| compound | space group | system | functional | calculated bandgap [eV] |
|---|---|---|---|---|
| tetragonal Zr4PtAg | P4/mmm | (101) surface, 9.5 Å film | DFT (r2SCAN) | 0.00 |